DFT results

ScZrGa₂ (space group No. 47) / PBEsol / mean density of states in a window of roughly ±0.2 eV centred on E_F: 0.798 states/eV per atom / mean Fermi velocity ⟨v_F⟩: 3.399 10⁵ m/s
ZrSnSe₄ (space group No. 10), two-dimensional crystal, 2 layers / LDA (VWN) / mean density of states in a window of roughly ±0.2 eV centred on E_F: 0.252 states/eV per atom
ordered Ta₀.₂₅Nb₀.₇₅Ru (space group No. 65), (010) surface, 6.0 Å film / RPBE / mean density of states in a window of roughly ±0.2 eV centred on E_F: 1.196 states/eV per atom
PdNiGeSi (space group No. 31), (010) surface, 11.5 Å film / PBE / mean density of states in a window of roughly ±0.2 eV centred on E_F: 0.538 states/eV per atom
PtCu3 (space group Pm-3m), (111) surface, 8.6 Å film / WC (remark: doubtful) / mean density of states in a window of roughly ±0.2 eV centred on E_F: 0.351 states/eV per atom
ordered Ta₀.₅Nb₀.₅C (space group No. 187) / RPBE / mean density of states in a window of roughly ±0.2 eV centred on E_F: 0.812 states/eV per atom / mean Fermi velocity ⟨v_F⟩: 3.380 10⁵ m/s
Hf₂TiN₃ (space group No. 139), (001) surface, 20.2 Å film / PBE / mean density of states in a window of roughly ±0.2 eV centred on E_F: 0.363 states/eV per atom
KHg₂ (space group No. 74), (110) surface, 10.8 Å film / LDA (remark: doubtful) / mean density of states in a window of roughly ±0.2 eV centred on E_F: 0.475 states/eV per atom
NiTi₂ (space group No. 225), (111) surface, 16.9 Å film / PBE / mean density of states in a window of roughly ±0.2 eV centred on E_F: 1.783 states/eV per atom
NiMoP₂ (space group No. 194), (101̄0) surface, 14.5 Å film / PBE / mean density of states in a window of roughly ±0.2 eV centred on E_F: 0.452 states/eV per atom
TiSi, (100)-oriented film, about 11 Å thick, with Hf for the outermost Ti / LDA (VWN) (remark: doubtful) / mean density of states in a window of roughly ±0.2 eV centred on E_F: 0.600 states/eV per atom
L12 Ni₃In, (111) surface, 8.6 Å film / RPBE / mean density of states in a window of roughly ±0.2 eV centred on E_F: 1.101 states/eV per atom / spin polarization P close to the Fermi level: -57.43 % / largest atomic spin magnetic moment: 0.330 μ_B
PtNiCuAl₂ (space group No. 156) / PBE / mean density of states in a window of roughly ±0.2 eV centred on E_F: 0.439 states/eV per atom
VNbC₂ (space group No. 187) / r²SCAN / mean density of states in a window of roughly ±0.2 eV centred on E_F: 0.492 states/eV per atom / mean Fermi velocity ⟨v_F⟩: 3.456 10⁵ m/s / spin polarization P close to the Fermi level: 10.66 % / largest atomic spin magnetic moment: 0.685 μ_B
VO₂, (100)-oriented film, about 11 Å thick, with S for the outermost O / PBEsol / mean density of states in a window of roughly ±0.2 eV centred on E_F: 0.486 states/eV per atom / spin polarization P close to the Fermi level: 69.34 % / largest atomic spin magnetic moment: 0.983 μ_B
AuZn (space group No. 194), (112̄0) surface, 8.1 Å film / PW91 / mean density of states in a window of roughly ±0.2 eV centred on E_F: 0.262 states/eV per atom
1T-TaSe2 (space group P-3m1) / optB88-vdW / mean density of states in a window of roughly ±0.2 eV centred on E_F: 0.493 states/eV per atom / mean Fermi velocity ⟨v_F⟩: 5.596 10⁵ m/s
CoNiAl₂ (space group No. 4), (001) surface, 13.7 Å film / PBE / mean density of states in a window of roughly ±0.2 eV centred on E_F: 0.689 states/eV per atom
TiTaAl4 (space group Amm2), (010) surface, 5.9 Å film / r²SCAN / mean density of states in a window of roughly ±0.2 eV centred on E_F: 0.561 states/eV per atom
CaSb₂ (space group No. 63), (100) surface, 6.8 Å film / PBEsol / mean density of states in a window of roughly ±0.2 eV centred on E_F: 0.518 states/eV per atom
RhIrO₄ (space group No. 65), (100) surface, 6.4 Å film / revPBE / mean density of states in a window of roughly ±0.2 eV centred on E_F: 0.852 states/eV per atom
ordered Hf₀.₅Zr₀.₅, (112̄0)-oriented film, about 10 Å thick, with Ga for the outermost Hf / r2SCAN+SOC / mean density of states in a window of roughly ±0.2 eV centred on E_F: 1.169 states/eV per atom
PtNiAl₃ (space group No. 156), (112̄0) surface, 8.3 Å film / LDA / mean density of states in a window of roughly ±0.2 eV centred on E_F: 0.347 states/eV per atom
W3Ge2Si4 (space group Fmm2) / r²SCAN / mean density of states in a window of roughly ±0.2 eV centred on E_F: 0.096 states/eV per atom